DFT results

Formula & Space group & Case & Method & Remark & Result \\
\hline
an O vacancy near the interface of SiO2 on the polar faces of 4H-SiC & - & 1.2 Å into the amorphous SiO2 from interface 2, the C face, (000-1), of 4H-SiC against SiO2, total charge 0, reaction: Si-Si + H2O → Si-OH + H-Si & RPBE & one path at one site in one model; not checked against measurements & initial-state energy relative to the isolated neutral site and gas-phase H2O -0.11 eV; energy of the reaction-path end point relative to the neutral site and H2O at infinite separation -1.54 eV \\
reaction OH* → H* + O* on Al/Cu-terminated η2-CuAl(001) (axes b < c < a) & - & - & harmonic transition-state theory on optB88-vdW//rev-vdW-DF2 & the same calculation in rev-vdW-DF2 missed its lab check on barriers & log10 k_fwd (s⁻¹) at 200 °C 4.5; log10 k_fwd (s⁻¹) at 300 °C 5.9; log10 k_fwd (s⁻¹) at 400 °C 7.0; 300 °C reverse rate constant per site at unit coverages, log10(k/s⁻¹) 3.3 \\
amorphous Ga2O3 & - & O atom (bonded to 3 Ga; 2.92 Å from the defect) at an O vacancy holding one H (charge -1; as H on metal; the missing O was bonded to 3 Ga; nearest metals Ga at 1.5 Å, Ga at 1.8 Å, Ga at 2.2 Å, Ga at 3.3 Å and Ga at 3.4 Å) & r2SCAN meta-GGA & such values missed their lab check; a learned potential made the glass; metals trap two of the electrons & nuclear quadrupole coupling constant C_Q of ¹⁷O 5.94 MHz; quadrupole asymmetry parameter η 0.24 \\
indium phosphide (InP) & - & carbon-phosphorus pair (C_P–P_In), lowest-energy configuration for each charge state & HSE06 hybrid DFT & - & change in defect formation energy at -1.5% volumetric strain under hydrostatic deformation, charge state 0 -245 meV; change in defect formation energy at +1.5% volumetric strain under hydrostatic deformation, charge state 0 231 meV; E_f(ε) − E_f(0) for charge state q = 0, biaxial strain ε = -2% in the (001) plane, most favorable orientation -343 meV; E_f(ε) − E_f(0) for charge state q = 0, biaxial strain ε = +2% in the (001) plane, most favorable orientation 231 meV; ΔE_form (-1% strain, uniaxial stress ∥ [110], q = 0, most stable orientation) -109 meV; ΔE_form (+1% strain, uniaxial stress ∥ [110], q = 0, most stable orientation) 36 meV \\
amorphous InGaZnO_x (In/Ga/Zn molar ratio 1/4/1) & - & O atom (bonded to 3 Ga; 2.85 Å from the defect) at interstitial H (charge +1; as a hydroxyl; nearest metals Ga at 2.5 Å, Ga at 2.6 Å, Ga at 2.6 Å, Ga at 3.1 Å and Ga at 3.2 Å) & r2SCAN meta-GGA & not checked against measurements; a learned potential made the glass; without the cell's charged background, about 0.2 eV higher per unit of positive charge; with the core hole its sign may differ & initial-state ΔBE(O 1s) vs. the O mean in the defect-free film 0.10 eV; O 1s binding energy shift without final-state effects, relative to the same atom in the absence of the defect 0.02 eV \\
beta-Si3N4 & P63/m, no. 176 & germanium-silicon pair (Ge_Si–Si_N), charge +2, spin 1/2, on the N site with 3 Si at a mean 1.74 Å, about Cs symmetry, nucleus: Si with 3 N at 1.72 to 1.75 Å, 2.5 Å from the atom with the most spin, mean of 2 alike & DD-PBE0 on HSE06 geometries & - & ∫(ρ↑ − ρ↓) dV over the atom's Voronoi cell 0.171 electrons \\
TaBr4···GeH3Br product complex formed by gas-phase abstraction from TaBr5 by GeH3 & - & multiplicity = 2 & ωB97M-V//ωB97X-D3(BJ) & not checked against measurements; strong spin-orbit coupling is left out & H_rel (298 K, separated reactants as zero) -120.4 kJ/mol \\
amorphous InGaZnO_x (In/Ga/Zn molar ratio 2/1/1) & - & O atom (bonded to 1 In, 1 Ga and 1 Zn; 2.83 Å from the defect) at an O vacancy holding one H (charge -1; as H on metal; the missing O was bonded to 1 In, 1 Ga and 1 Zn; nearest metals Zn at 1.5 Å, Ga at 1.8 Å, In at 2.0 Å, Ga at 2.7 Å and Zn at 3.5 Å) & r2SCAN meta-GGA & such values missed their lab check; a learned potential made the glass; the structure isn't a minimum in HSE06; it may ionize in a larger cell; metals trap two of the electrons, and in HSE06 such forms are almost never as stable as charge +1 & nuclear quadrupole coupling constant C_Q of ¹⁷O 4.28 MHz; quadrupole asymmetry parameter η 0.15 \\
bilayer of H-WSeTe (Se-W-Te from the bottom) sliding from AbA BcB to AbA CaC stacking & - & site letters run upward through the stack, cations lowercase and anions uppercase & rev-vdW-DF2 & not checked against measurements; sensitive to the choice of valence shells & interlayer binding energy (in AbA BcB stacking) 23.24 meV/Å²; ΔE_slide out of the AbA BcB stacking configuration 22.92 meV per unit cell; sliding barrier per area (out of AbA BcB stacking) 2.271 meV/Å²; barrier height ΔE for sliding out of the AbA CaC registry 14.30 meV per unit cell; peak interlayer shear stress (out of AbA BcB stacking) 556 MPa \\
bare monoclinic HfO2(-111) & - & C atom (bonded to 2 C and F; one of 2 alike) of intact adsorbed hexafluorobutadiene, coverage 0.76 per nm² & r2SCAN ΔSCF on r2SCAN+rVV10 geometries & its lab check passed, but had no case like this; at best metastable, as a reacted form is lower & binding energy E_b of the carbon 1s level with respect to the vacuum level of the surface without adsorbates (calibrated to one measured line) 292.30 eV \\
ordered Mg0.5Zn0.5Se & P-4m2, no. 115 & lead replacing zinc, ordered alloy & HSE06 hybrid DFT & a further charge may be stable & upper limit of the stable charge-state range 2 e; lowest stable defect charge state 0.00 e \\
amorphous In-Ga-O with In:Ga = 1:2 & - & O atom (bonded to 1 In and 2 Ga; 3.05 Å from the defect) at an O vacancy (charge 0; the missing O was bonded to 1 In and 2 Ga; nearest metals In at 1.6 Å, Ga at 1.7 Å, Ga at 2.4 Å, Ga at 3.2 Å and Ga at 3.7 Å) & r2SCAN meta-GGA & such values missed their lab check; a learned potential made the glass & nuclear quadrupole coupling constant C_Q of ¹⁷O 5.83 MHz; quadrupole asymmetry parameter η 0.56 \\
amorphous Ga-Zn-O with Ga:Zn = 1:2 & - & Ga atom (bonded to 4 O; 3.45 Å from the defect) at interstitial H (charge +1; as a hydroxyl; nearest metals Ga at 2.5 Å, Zn at 2.5 Å, Zn at 2.8 Å, Ga at 3.0 Å and Zn at 3.3 Å) & LAK on r2SCAN geometries & such values missed their lab check; a learned potential made the glass; includes a lasting rearrangement of the glass & ⁷¹Ga C_Q 18.3 MHz \\
F-bearing amorphous SiO2, rearranged & - & recoil ejection of SiF from the surface, whole SiF group kicked along the outward surface normal, 3 Si–O bonds to the surface, group's Si atom 1.22 Å below the topmost atom, 1.45 nm² cell, 0 K & r2SCAN molecular dynamics & not checked against measurements; a learned potential made the glass & estimated final outward KE of escaped SiFO following a recoil of 23.14 eV 0.83 eV \\
ScF3(100) at its fivefold site & - & reaction Sc(SCH3)* + F* + CH3SH(g) → Sc(SCH3)2* + HF(g) at a top Sc atom (originally bonded to 5 F), in-plane supercell area: 1.62 nm2 & rev-vdW-DF2//r2SCAN+rVV10 & not checked against measurements; a state may be metastable; includes a rearrangement of the surface & reaction energy for uptake of the ligand 0.92 eV \\
amorphous InGaZnO4 with 6.9 OH/nm² & - & loss peak (mostly the antisymmetric C-H stretch of CH3 bonded to N; the higher in wavenumber of 2 such) in the infrared difference spectrum (after less before, reacting groups only, field normal to the surface, 20 cm-1 line width) of the step O-H* + O-SiMe2(NMe2)* → (O)2SiMe2* + HNMe2 (earlier: SiMe2(NMe2)2 binds at O-H and loses NMe2 as HNMe2), slab model with a cell area of 1.2 nm² & r2SCAN+rVV10 & not checked against measurements; one small patch, and a learned potential made the glass; the product may have lower forms & loss of infrared intensity per cell, expressed as that of a single line of equal height 2.9 km/mol \\
hydroxylated monoclinic ZrO2(001), with 7.5 bridging OH per nm² & - & reaction O-H* + O-Ta(NMe2)4* → (O)2Ta(NMe2)3* + HNMe2 (later ligand exchange; following O-H* + Ta(NMe2)5 → O-Ta(NMe2)4* + HNMe2; the grafted Ta is bonded to two O of the surface), 1.07 nm² cell & HSE06-D3(BJ)//r2SCAN+rVV10 & not checked against measurements; other bonds change too & reaction energy ΔE with the products at infinite separation 0.12 eV; E_des of the gas-phase product 0.57 eV \\
amorphous In-Zn-O with In:Zn = 1:1 & - & Zn atom (bonded to 4 O; 3.88 Å from the defect) at interstitial H (charge -1; as H on metal; nearest metals Zn at 1.6 Å, In at 2.0 Å, In at 2.7 Å, Zn at 2.7 Å and Zn at 2.8 Å) & r2SCAN meta-GGA & not checked against measurements; a learned potential made the glass; usually not the lowest form at this charge; includes a lasting rearrangement of the glass; without the cell's charged background, about 0.2 eV higher per unit of positive charge; with the core hole its sign may differ & initial-state ΔBE(Zn 1s) vs. the Zn mean in the defect-free film 0.10 eV; Zn 1s binding energy shift without final-state effects, relative to the same atom in the absence of the defect 0.29 eV \\
aluminum nitride (AlN) & - & hafnium-sulfur pair (Hf_Al–S_N), charge 0, spin 1, about C3v symmetry, nucleus: N with 4 Al at 1.93 to 1.96 Å and 1 Hf at 2.45 Å, 2.45 Å from the atom with the most spin & PBEsol on HSE06 geometries & - & isotropic hyperfine parameter A_iso of ¹⁴N -1.15 MHz; ¹⁴N anisotropic hyperfine constant b (A∥ = a + 2b) -0.49 MHz; ¹⁴N NQCC 0.50 MHz; ∫(ρ↑ − ρ↓) dV over the atom's Voronoi cell 0.061 electrons \\
gas-phase reaction WH(O)Cl3 + H2 → WH2(O)Cl2 + HCl & - & - & PW6B95-D3(BJ)//ωB97X-D3(BJ) (ωB97X-V for some structures) & the same calculation in ωB97M-V missed its lab check on activation energies & H(TS) − H(separated reactants) at 298 K on the singlet (S = 0) surface 113.4 kJ/mol \\
perovskite SrZrO3 supercell of 8 formula units with 1 Zr vacancy and 2 O vacancies & - & most favorable arrangement found, P1 symmetry, no external stress & DFT (PBEsol) & not checked against measurements; the perovskite cell is partly reconstructed & wavenumber of the lowest-lying optic mode at the Brillouin-zone centre (37-atom cell, no LO–TO splitting) 58 1/cm; highest long-wavelength optical phonon frequency (37-atom cell, no longitudinal-transverse splitting) 771 1/cm \\
H2 adsorbed on Mo(321) precovered with 7.2 Br per nm² & - & 1.11 nm² cell & rev-vdW-DF2 & this method missed its lab check on clean surfaces & adsorption energy, with more negative values meaning stronger binding -0.22 eV \\
(001)-oriented anatase TiO2 after surface hydroxylation (4.7 × 10¹⁴ terminal OH groups/cm²) & - & C atom (in C6H16N2Ti; bonded to 2 H, N and C; one of 2 alike) of the adsorbed product of the step O-H* + O-Ti(NEtMe)3* → (O)2Ti(NEtMe)2* + HNEtMe (earlier: Ti(NEtMe)4 binds at O-H and loses NEtMe as HNEtMe), 0.78 nm⁻² coverage & r2SCAN ΔSCF on r2SCAN+rVV10 geometries & not checked against measurements; the real surface's full reconstruction is left out; the product may have lower forms & core-level C 1s binding-energy shift (relative to C bonded to 2 H, N and C in gaseous Ti(NEtMe)4) 0.22 eV; initial-state part of the C 1s shift (relative to C bonded to 2 H, N and C in gaseous Ti(NEtMe)4) 1.02 eV; final-state (screening) part of the C 1s shift (relative to C bonded to 2 H, N and C in gaseous Ti(NEtMe)4) -0.80 eV \\
surface reaction Ir(hfac)(CO)2* -> Ir(CF3C(O)CC(CF3)O)(CO)2* + H* over the (211) facet of Ir precovered with 7.7 O per nm² & - & 1.82 nm² cell, hfac: hexafluoroacetylacetonate & rev-vdW-DF2 & the barrier may be far too high, as the path may not begin at the reactant's lowest pose & transition-state C–H bond length for the bond being broken 1.70 Å; imaginary frequency of the transition state (magnitude, rigid slab) 811 1/cm; total net Bader charge of the adsorbed species in the TS geometry -0.31 e; ΔE_ZPE‡ for the forward reaction -0.21 eV \\